First-principles data

1. cubic diamond (carbon), defect pair of a substitutional magnesium impurity and a substitutional oxygen impurity (MgC–OC), Cs geometry, charge q = -2: r2SCAN meta-GGA mean separation of the defect's oxygen atom from 2 neighbouring carbon atoms 1.374 angstrom, total spin moment m$_{spin}$ 0 Bohr magnetons